r2SCAN gives an unsupported Ø 0.97 nm nanowire with [10-10] axial orientation, made of TaSi2 (space group P6222) (42 atoms per unit cell, composition Ta14Si28) a share of the bulk's bonds lost in the ideal cut (bonds of up to 3.13 Å) of 23 % and a share of undercoordinated atoms in the ideal cut of 71 %.

ωB97X-D3(BJ) predicts that the gas-phase formation of NbCl3I2 and HCl from NbCl4I and HI by protonolysis has a reaction entropy at 298 K and 1 bar of -2.6 J/(mol K) and a zero-point contribution to the reaction enthalpy of 1.9 kJ/mol.

RPBE//rev-vdW-DF2 predicts that the reaction Rh(C2H4)2(acac)* + O* → Rh(C2H4)2* + CH3C(O)2CHC(CH3)O* on Rh(211) precovered with 7.9 O per nm² (1.78 nm² cell, acac: acetylacetonate) (remark: the surface itself rearranges; the layer rearranges into a higher form than its reference, and a lower one may exist; the barrier may be too high, as the path starts above the reactants' lowest state; only an estimate, as no saddle converged) has an activation barrier from the separately adsorbed reactants of 4.03 eV.

HSE06 ΔSCF predicts that an added S atom (bonded to 3 Ga at 2.27 to 2.28 Å; 0.5 Å into the Al0.25Ga0.75N from the interface at the N face (000-1) of Al0.25Ga0.75N) at an N dangling bond (backed by three Ga) with S in place of the N (charge 0; 0.5 Å into the Al0.25Ga0.75N from the interface at the N face (000-1) of Al0.25Ga0.75N) in a stack of Al0.25Ga0.75N(0001)–Al2O3 interface structure (remark: atoms' shifts narrowly missed their lab check; one small model of the interface; the glass has partly ordered) has a core-level S 2p3/2 binding energy (from the valence band maximum of Al0.25Ga0.75N, calibrated to one measured line) of 160.03 eV.

r²SCAN on r²SCAN+rVV10 geometries gives a polar o-phase (Pca21) HfO2 (010) film with 2 layers of metal ions and vacuum on both sides (polar axis [001], H2O-covered surfaces (2 H2O/26 Å² each)) (remark: not checked against measurements) an energy relative to the bulk monoclinic (P21/c) phase and free H2O at 0 K of -74.6 meV per cation.

r2SCAN gives an O atom (bonded to 1 In and 2 Ga; 3.29 Å from the defect) at interstitial H (charge -1; as a hydroxyl; nearest metals Ga at 2.4 Å, Ga at 2.8 Å, Zn at 2.8 Å, In at 2.9 Å and In at 3.1 Å) in amorphous In-Ga-Zn oxide (In:Ga:Zn = 2:3:1) (remark: not checked against measurements; a learned potential made the glass; it may ionize in a larger cell; metals trap two of the electrons, and in HSE06 such forms are almost never as stable as charge +1; includes a lasting rearrangement of the glass; without the cell's charged background, about 0.2 eV higher per unit of positive charge; with the core hole its sign may differ) an initial-state O 1s binding-energy shift (relative to its element's mean in the defect-free film) of -0.12 eV and an initial-state O 1s binding-energy shift (relative to the same atom without the defect) of -0.40 eV.

HSE06 gives the Fe_{Hf} defect in zircon-type HfSiO4 (charge +1, spin 7/2, about C1 symmetry, nucleus: O with 1 Si at 1.61 Å and 1 Hf at 2.20 Å, 2.43 Å from the atom with the most spin) a net p spin on the atom (in its PAW sphere) of 0.321 electrons.

rev-vdW-DF2 gives a 4-atom Sn cluster on a single sheet of h-BN (most stable structure located, not reacted with the substrate) (remark: the same calculation in r2SCAN+rVV10 missed its lab check; the program warned about an electronic state) a binding energy per atom against free atoms (positive if bound) of 2.47 eV.

optB88-vdW//rev-vdW-DF2 gives AlHCl* on Al-terminated D0₂₃ (tI16) ZrAl3(110) (remark: the same calculation in rev-vdW-DF2 missed its lab check) a formation energy (against Al(s) and HCl(g)) of -1.99 eV.

ωB97X-D3(BJ) predicts that the complex of Mo(CH3)Br3 with Al(CH3)2Br formed when MoBr4 and Al(CH3)3 exchange ligands in the gas phase (S = 1) has a Mo-Br distance (bond that the reaction breaks) of 2.66 Å, a Mo-Br Mayer bond order (bond that the reaction breaks) of 0.59, a Al-C distance (bond that the reaction breaks) of 4.17 Å, a Al-C Mayer bond order (bond that the reaction breaks) of 0.00, a Mo-C distance (bond that the reaction forms) of 2.06 Å and a Mo-C Mayer bond order (bond that the reaction forms) of 1.20.

rev-vdW-DF2//r²SCAN+rVV10 gives the reaction 1/2 Br2(g) → Br(surface) on originally adsorbate-free Si(111) in the (2×2) adatom/rest-atom reconstruction, with 2.6 Br nm⁻² added by adsorption (1.53 nm^2 surface supercell) (remark: r2SCAN+rVV10 missed its lab check on metals) a mean reaction energy (from zero up to this coverage) of -2.22 eV and a mean reaction energy (from 1.3 per nm² up to this coverage) of -2.26 eV.

PBEsol ΔSCF on r²SCAN+rVV10 geometries gives a surface Al atom (bonded to 7 Al, and to C of the adsorbate; 0.4 Å above the adsorbate-free surface's top heavy atom) beside intact adsorbed hexafluoroacetylacetone (enol) on bare Al(111) (coverage 0.91 per nm²) (remark: its lab check passed, but had no case like this) a core-level Al 2p3/2 binding energy (from the Fermi level, calibrated to one measured line) of 72.79 eV and a core-level Al 2p3/2 binding-energy shift (relative to the substrate's own line) of 0.15 eV.

LAK ΔSCF on r²SCAN geometries gives an O atom (of a hydroxyl; neighbours Ga at 2.00 Å (which has 5 O), Ga at 2.14 Å (6 O), In at 2.32 Å (5 O); H at 0.987 Å; 0.99 Å from the defect) at interstitial H (charge -1; as a hydroxyl; nearest metals Ga at 2.5 Å, Ga at 2.5 Å, Ga at 2.5 Å, Ga at 2.6 Å and In at 2.8 Å) in amorphous oxide of In and Ga in the atomic ratio 1:2 (remark: a learned potential made the glass; metals trap two of the electrons, and in HSE06 such forms are almost never as stable as charge +1; includes a lasting rearrangement of the glass; without the cell's charged background, about 0.2 eV higher per unit of positive charge) a core-level O 1s binding-energy shift (relative to its element's mean in the defect-free film) of 0.71 eV.

PBEsol ΔSCF on r²SCAN+rVV10 geometries gives an N atom (in C6H16N, which has no bond to the surface; bonded to H and 3 C; donating an H bond to O) of reacted NEt3 (turned into C6H16N (with H from the slab, with no bond to the surface)) on hydroxylated (001) face of anatase-phase TiO2 bearing 4.7 terminal OH groups per square nanometer (coverage 0.78 × 10¹⁴ cm⁻²) (remark: not checked against measurements; the real surface's full reconstruction is left out; other products may be lower) a core-level N 1s binding-energy shift (relative to N bonded to 3 C in gaseous NEt3) of 2.92 eV.

ωB97X-D3(BJ) predicts that the oxidative addition IrCl3(g) + H2O(g) → IrH(OH)Cl3(g) has an activation entropy at 298 K and 1 bar (from separated reactants, triplet path) of -150.5 J/(mol K) and a zero-point contribution to the activation enthalpy (from separated reactants, triplet path) of -2.0 kJ/mol.

r²SCAN with HSE06 band edges predicts that the Nb_{C} defect in Si2CN4 (space group Aea2) (remark: less sure for a partly filled d or f shell; a charge may not be stable; the host's gap may be too narrow; this method missed its lab check) has a transition level above valence band (+1/0) of 3.23 eV, a transition level below conduction band (+1/0) of 2.54 eV, a transition level above valence band (0/-1) of 3.33 eV and a transition level below conduction band (0/-1) of 2.45 eV.

r²SCAN+rVV10 + harmonic transition-state theory on rescaled r²SCAN geometries and vibrations gives He_{i} migration in RhSi (space group Pnma) (fast direction [010], He kicking out Si, p_He = 1 bar, dilute-solution limit without compound formation) (remark: not checked against measurements) a log10 of the permeability in atoms/(m s) (100 °C) of -48.8, a log10 of the permeability in atoms/(m s) (400 °C) of -19.9 and a log10 of the permeability in atoms/(m s) (800 °C) of -6.4.

binary-encounter-Bethe (BEB) theory on G0W0 levels//ωB97X-D3(BJ) gives gaseous LaFCl2 (name: dichlorofluorolanthanum) (remark: not checked against measurements) a peak total electron-impact ionization cross section of 13.4 Å² and an electron energy at the peak of the ionization cross section of 72 eV.

rev-vdW-DF2 predicts that an adatom of Cl on the Se face on free-standing monolayer MoSSe (Janus 2H) (remark: not checked against measurements) has a formation energy when neutral (from Cl2 gas) of 0.30 eV.

r²SCAN+rVV10 predicts that the band of the Al-N stretch of NH2 bonded to Al (one mode per cell) at the reacting site after the step N-H* + SiMe3(NMe2) → N-SiMe3* + HNMe2 on AlN(10-10), with one NH2 on each top Al and one H on each top N (0.9 nm² cell) (remark: the product may have lower forms) has a harmonic wavenumber of 732 cm-1 and a harmonic wavenumber with D in place of H of 704 cm-1.

PBEsol predicts that tetragonal (P42/nmc) ZrO2 co-doped with 6.25 at.% Ba and 12.5 at.% Nb (cation basis) (cell and ions relaxed to zero stress, single Zr26Nb4Ba2O64 SQS cell) (remark: the same calculation in r2SCAN+rVV10 missed its lab check; the tetragonal cell is distorted, and is tetragonal only on average; the cell is held, and may deform if free) has a mean static permittivity (at fixed strain) of 37.4, a lowest principal static permittivity (at fixed strain) of 21.5, a middle principal static permittivity (at fixed strain) of 39.5 and a highest principal static permittivity (at fixed strain) of 51.2.

rev-vdW-DF2//r²SCAN+rVV10 gives the reaction HfH* + F* + H2(g) → HfH2* + HF(g) at a top Hf atom (originally bonded to 6 F; already out on the surface, 6.3 Å from its lattice site) on fluorinated m-HfO2(-111) with 18.3 F/nm² (on a reconstructed surface, cell area 1.31 nm²) (remark: not checked against measurements; includes a rearrangement of the surface; the surface has many rebuilt forms, and lower ones may exist; the surface is metastable, as it has a lower form) a reaction energy of the ligand's uptake of 1.99 eV.

ωB97X-D3(BJ) predicts that the first-order saddle point on the gas-phase ligand-exchange pathway from TiBr4 + TiCl4 to TiBr3Cl + TiBrCl3 (step 2 of 2 on the singlet surface) has a magnitude of the imaginary frequency of 51 cm-1 and a total Hirshfeld charge on the first reactant's atoms of 0.03 e.

HSE06//r²SCAN+rVV10 gives hexagonal La2O3(0001), initially bare, with 0.8 O per nm² each replaced by 2 Br (1.20 nm^2 surface supercell) a highest occupied level of the slab's upper half (relative to vacuum) of -7.07 eV and a lowest unoccupied level of the slab's upper half (relative to vacuum) of -1.87 eV.

r2SCAN gives the N_{O} defect in theta-Al2O3 (O site with Al coordination number 3 and average bond distance 1.79 Å, supercell moment 0 μB for charge +1, 1 μB for charge 0) (remark: such barriers missed their lab check, and real ones can be far lower) a classical capture barrier from the configuration-coordinate curves (hole capture at charge 0) of 0.42 eV.

r²SCAN+rVV10 gives tetragonal (P42/nmc) HfO2 with La on 12.5% of the cation sites and compensating vacancies on 3.12% of the O sites, the dopants filling adjacent cation planes in turn normal to the polar phase's a axis (fully relaxed Hf28La4O62 supercell) (remark: not checked against measurements; the tetragonal cell is distorted, and is tetragonal only on average) a Hill bulk modulus of 159 GPa and a Hill shear modulus of 49 GPa.

LAK on r²SCAN geometries predicts that an O atom (bonded to 3 In; 3.06 Å from the defect) at an O vacancy (charge 0; the missing O was bonded to 4 In; nearest metals In at 1.9 Å, In at 2.1 Å, In at 2.3 Å, In at 2.8 Å and In at 3.9 Å) in a-In2O3 (remark: such values missed their lab check; a learned potential made the glass; the structure isn't a minimum in HSE06; it may ionize in a larger cell) has a quadrupole coupling C_Q of ¹⁷O of 3.61 MHz.

r²SCAN+rVV10 predicts that bilayer PbBr2 in the CdI2 structure, parallel, AbC AbC stacked (registry given bottom first, anions in caps) (remark: not checked against measurements) has a valence band maximum relative to the vacuum above (at K) of -7.166 eV, a share of the valence band maximum on layer 1 from the bottom of 50 %, a share of the valence band maximum on layer 2 from the bottom of 50 %, a conduction band minimum relative to the vacuum above (at Γ) of -4.136 eV, a share of the conduction band minimum on layer 1 from the bottom of 50 % and a share of the conduction band minimum on layer 2 from the bottom of 50 %.

ωB97X-D3(BJ) predicts that the gas-phase insertion Nb(CH3)3Cl2 + SiCl2 → Nb(SiCl3)(CH3)3Cl has a Nb-Cl distance (broken bond, in the product) of 4.02 Å, a Nb-Cl Mayer bond order (broken bond, in the product) of 0.03, a Nb-Si distance (new bond in the product) of 2.56 Å, a Nb-Si Mayer bond order (new bond in the product) of 0.94, a Si-Cl distance (new bond in the product) of 2.06 Å and a Si-Cl Mayer bond order (new bond in the product) of 1.16.

RPBE//rev-vdW-DF2 predicts that the reaction Ru(CH2CHCHCH2)(PhEt)* → Ru(PhEt)* + CH2CHCHCH2* on Ru(0001) (PhEt: ethylbenzene) (remark: this method puts whole depositions too far uphill; a bond is so stretched that an adsorbate may be little more than its pieces) has a reaction energy (each species adsorbed separately) of -0.97 eV.

r2SCAN predicts that an added Ag atom in a-Mo2C (atom relaxed after insertion at the largest voids, unweighted mean over sites) (remark: not checked against measurements; a learned potential made the glass) has a solution energy (against bulk Ag) of 2.61 eV.

r2SCAN gives an O atom (bonded to 1 In and 2 Ga; 3.94 Å from the defect) at an O vacancy holding one H (charge -1; as H on metal; the missing O was bonded to 1 In, 1 Ga and 1 Zn; nearest metals Zn at 1.7 Å, Ga at 1.9 Å, In at 2.6 Å, Ga at 3.0 Å and Ga at 3.4 Å) in amorphous In-Ga-Zn-O (In:Ga:Zn = 1:2:1) (remark: such values missed their lab check; a learned potential made the glass; it may ionize in a larger cell; metals trap two of the electrons, and in HSE06 such forms are almost never as stable as charge +1) a quadrupole coupling C_Q of ¹⁷O of 5.44 MHz and a field-gradient asymmetry η of 0.48.